First-principles data

KBa$_{2}$O$_{6}$I (R$\bar{3}$), +1.6% [11$\bar{2}$0] uniaxial strain
functional: DFT (PBEsol)
remark: doubtful: the cells may differ in a second way, such as a distortion that only some of them made, so their differences needn't come from the stated change
hole mass (harmonic mean over directions): 2.008 m_e
energy relative to the unstrained cell: 0.262 meV/atom
uniaxial stress, positive in tension: 0.837 GPa

ScIn$_{3}$AlN$_{5}$ (Imm2)
functional: DFT (PBEsol)
hole mass (harmonic mean over directions): 0.701 m_e
shear modulus (Hill average): 55.23 GPa
Young's modulus (Hill average): 147.4 GPa
Poisson's ratio (Hill average): 0.335
longitudinal speed of sound in a polycrystal: 6.229 km/s

Ba4YSbSe8 (Cmmm)
functional: TASK
remark: doubtful: the gap is so narrow that the bands may be inverted
hole mass (harmonic mean over directions): 0.964 m_e

hafnia (P4$_{2}$/nmc), +1.6% [110] uniaxial strain
functional: DFT (PBEsol)
remark: doubtful
hole mass (harmonic mean over directions): 1.545 m_e

C$_{3}$H$_{12}$AlN (R3m), (11$\bar{2}$0) biaxial strain, ε$_{∥}$ = +3.6%, ε$_{⊥}$ = 0
functional: rVV10
remark: doubtful
hole mass (harmonic mean over directions): 3.184 m_e

Cd$_{2}$Al$_{2}$Te$_{4}$Se (P$\bar{3}$m1)
functional: vdW-DF-cx
remark: doubtful: the gap is so narrow that the bands may be inverted
hole mass (harmonic mean over directions): 0.448 m_e

Sc$_{2}$InAl$_{2}$N$_{5}$ (P$\bar{1}$)
functional: r2SCAN meta-GGA
hole mass (harmonic mean over directions): 0.530 m_e

AuP3O8 (C2/m)
functional: TPSS
remark: doubtful
hole mass (harmonic mean over directions): 5.249 m_e

Al2B4NAs5 (Cm)
functional: TASK
hole mass (harmonic mean over directions): 0.305 m_e

half-Heusler NbIrGe
functional: r2SCAN meta-GGA
hole mass (harmonic mean over directions): 0.650 m_e
shear modulus (Hill average): 83.97 GPa
Young's modulus (Hill average): 221.7 GPa
elastic constant C11: 289.8 GPa
elastic constant C12: 163.3 GPa

C$_{6}$H$_{18}$N$_{8}$O$_{6}$S$_{2}$ (P$\bar{1}$), -1.2% equibiaxial strain in (001)
functional: rVV10
remark: doubtful
hole mass (harmonic mean over directions): 6.406 m_e

indium(III) oxide (C2/m), at p = 15 GPa
functional: MS2
hole mass (harmonic mean over directions): 1.171 m_e

lead(II) selenide (R3m)
functional: DFT (PBEsol)
hole mass (harmonic mean over directions): 0.701 m_e
elastic constant C11: 52.09 GPa
elastic constant C12: 54.55 GPa
elastic constant C13: 4.10 GPa
elastic constant C33: 44.73 GPa
experimental value: PbSe (Fm-3m): hole mass = 0.34 m_e (weighted average)

Rb2TiWN4 (I-4), +2% biaxial strain in the (001) plane, other dimensions held
functional: r2SCAN meta-GGA
hole mass (harmonic mean over directions): 0.700 m_e
energy relative to the unstrained cell: 5.980 meV/atom
mean in-plane stress, positive in tension: 2.427 GPa

K$_{4}$Ge$_{4}$As$_{2}$SbP (Cm)
functional: r2SCAN meta-GGA
hole mass (harmonic mean over directions): 0.366 m_e

Ba2PBr (R-3m)
functional: rSCAN
remark: doubtful
hole mass (harmonic mean over directions): 1.632 m_e

ZrTiGe$_{2}$O$_{8}$ (I$\bar{4}$), -1.2% equibiaxial strain in (001)
functional: DFT (PBEsol)
remark: doubtful
hole mass (harmonic mean over directions): 1.535 m_e

lithium aluminum selenide (I$\bar{4}$2d), -1.6% [100] uniaxial strain
functional: SCAN
hole mass (harmonic mean over directions): 0.612 m_e

Mg$_{3}$Cd$_{2}$Zn$_{3}$O$_{8}$ (Cm), at p = 12 GPa
functional: r2SCAN meta-GGA
hole mass (harmonic mean over directions): 1.119 m_e

nitrogen (P$\bar{1}$), at p = 1 GPa
functional: PBEsol+D3
hole mass (harmonic mean over directions): 4.111 m_e

Na$_{2}$BeGeAs$_{2}$ (P3m1)
functional: DFT (PBEsol)
remark: doubtful
hole mass (harmonic mean over directions): 0.204 m_e

BaSr2Ti3O9 (P-3m1)
functional: PBEsol+U
remark: doubtful
hole mass (harmonic mean over directions): 1.098 m_e

In3GaAl2Sb6 (C222)
functional: MS0
hole mass (harmonic mean over directions): 0.076 m_e

Ga2S2Te (I41md), -0.5% uniaxial strain along [100]
functional: HSE06 hybrid DFT
remark: doubtful
hole mass (harmonic mean over directions): 1.663 m_e

Tl$_{3}$TeO$_{3}$F$_{3}$ (R3)
functional: mBJ
hole mass (harmonic mean over directions): 5.385 m_e
median energy of the optical transitions: 7.835 eV

Pb3STeSe (C2/m)
functional: AM05
remark: doubtful
hole mass (harmonic mean over directions): 0.129 m_e

CS2 (P42/mnm), at 1.5 GPa
functional: DFT-LDA
remark: doubtful
hole mass (harmonic mean over directions): 0.689 m_e

K$_{2}$PuCl$_{6}$ (P$\bar{3}$m1)
functional: HISS
hole mass (harmonic mean over directions): 3.021 m_e
largest spin moment on one atom: 3.929 μB

RbKCdO2 (I4mm), +3% biaxial strain in the (001) plane, other dimensions held
functional: r2SCAN meta-GGA
hole mass (harmonic mean over directions): 2.381 m_e
median energy of the optical transitions: 5.863 eV
energy relative to the unstrained cell: 6.066 meV/atom
mean in-plane stress, positive in tension: 1.450 GPa

C5H9Br4Hg2NO2 (P1)
functional: rVV10
remark: doubtful: the cell isn't fully relaxed
hole mass (harmonic mean over directions): 1.395 m_e
shear modulus (Hill average): 5.81 GPa
Young's modulus (Hill average): 15.37 GPa
Poisson's ratio (Hill average): 0.322
longitudinal speed of sound in a polycrystal: 2.314 km/s

ZrSnSe$_{2}$S$_{2}$ (P$\bar{4}$), at p = 4.5 GPa
functional: DFT (PBEsol)
remark: doubtful
hole mass (harmonic mean over directions): 0.668 m_e

SnGe$_{9}$Si$_{2}$ (P$\bar{4}$m2)
functional: r2SCAN meta-GGA
hole mass (harmonic mean over directions): 0.073 m_e